Calculations on tetragonal Ti2CTe2 (I4/mmm) with rVV10 yield an E_form of -0.44 eV per atom. Calculations on Ta5TiN3 (Cm) with SCAN (remark: doubtful: it includes the strain energy of another functional's geometry) yield an E_form of -1.09 eV per atom. Calculations on TiMoCN (Cm) with SevenNet-0 (machine-learned potential) yield an E_form of -0.55 eV per atom. With LAK, we obtain for tetragonal Ag2CaNI (P4/mmm) an E_form of -0.34 eV per atom. Calculations on hexagonal NbWS2Se2 (P-6m2) with PBE+D3(BJ) yield an E_form of -0.85 eV per atom. Calculations on orthorhombic InGaPAs (Pmm2) with PET-OMat-S (machine-learned potential) yield an E_form of -0.28 eV per atom. Calculations on CdHg4S5 (P3m1) with GGA-PBE (remark: doubtful: it includes the strain energy of another functional's geometry) yield an E_form of -0.26 eV per atom. Calculations on ScTaGa2As2 (F222) with SevenNet-l3i5 (machine-learned potential) yield an E_form of -0.41 eV per atom. Calculations on Li3MnGe4 (P-1) with GGA-PBE yield an E_form of -0.15 eV per atom. With r²SCAN, we obtain for tetragonal gadolinium(III) oxide (Gd2O3) (P-4m2) (remark: doubtful: it includes the strain energy of another functional's geometry) an E_form of -3.48 eV per atom. When Gd2O3 (phase not stated) is measured, the formation enthalpy is -1816 kJ/mol (from heat of combustion of Gd metal, per Gd atom). With GGA-PBE, we obtain for orthorhombic ZnHgSeTe (Pmm2) an E_form of -0.35 eV per atom. With MACE-MPA-0 (machine-learned potential), we obtain for trigonal ScIn2B3N6 (P31m) an E_form of -0.22 eV per atom. Calculations on monoclinic TaW2Mo3 (Pm) with GGA-PBEsol yield an E_form of -0.06 eV per atom. Calculations on YGa2Al3N6 (P3m1) with GGA-PBE yield an E_form of -0.95 eV per atom. With r²SCAN, we obtain for tetragonal calcium zirconium oxide (CaZrO3) (P4mm) an E_form of -3.51 eV per atom. As measured, CaZrO3 (perovskite, Pnma) has a formation enthalpy of -1766.9 kJ/mol, or -3.6625 eV/atom (298.15 K). Calculations on tetragonal ScIrSi3 (I4mm) with GGA-PBEsol yield an E_form of -0.68 eV per atom. With GGA-PBE, we obtain for Ga2NP (R3m) an E_form of -0.18 eV per atom. Calculations on orthorhombic TlScTi2S6 (Pmm2) with GGA-PBEsol yield an E_form of -1.21 eV per atom. Calculations on monoclinic HfWSi4 (P2/c) with MACE-MPA-0 (machine-learned potential) yield an E_form of -0.34 eV per atom. Calculations on orthorhombic Ag3CuCo2Sn2 (Amm2) with PET-OMat-S (machine-learned potential) yield an E_form of 0.19 eV per atom. Calculations on BiSbS3 (R3m) with PET-OMAD-S+D3(BJ) (machine-learned potential) yield an E_form of -0.44 eV per atom. Calculations on K2TaBiO6 (Amm2) with GGA-PBEsol yield an E_form of -1.92 eV per atom. Calculations on monoclinic Sc2FeNiO6 (P2_1/c) with PBE+U yield an E_form of -2.60 eV per atom. Calculations on trigonal lanthanum titanium trioxide (LaTiO3) (P-3m1) with GGA-PBEsol (remark: doubtful: it includes the strain energy of another functional's geometry) yield an E_form of -2.93 eV per atom. With GGA-PBE, we obtain for BeEr3CrS7 (P63) an E_form of -1.87 eV per atom. Calculations on rhombohedral SnSiGeC (R3m) with PET-OMAD-S (machine-learned potential) yield an E_form of 0.34 eV per atom. With PBE+D3(BJ), we obtain for cubic Cs3TlCl6 (Fm-3m) an E_form of -1.61 eV per atom. With r²SCAN, we obtain for TiSiSb2O (Cm) (remark: doubtful: it includes the strain energy of another functional's geometry) an E_form of -0.76 eV per atom. Calculations on InTaS2Se2 (Pm) with LDA (remark: doubtful: it includes the strain energy of another functional's geometry) yield an E_form of -0.67 eV per atom. With GGA-PBEsol, we obtain for orthorhombic Fe2CoPt (Pmmm) an E_form of -0.06 eV per atom. With LDA, we obtain for Sc3AlB2N6 (Amm2) (remark: doubtful: it includes the strain energy of another functional's geometry) an E_form of -1.18 eV per atom. Calculations on Pt6BiSb (I4mm) with LDA (remark: doubtful: it includes the strain energy of another functional's geometry) yield an E_form of -0.03 eV per atom.